With r²SCAN+rVV10, we obtain for F6HgSn (space group R-3) a volume per atom of 14.5 Å3/atom.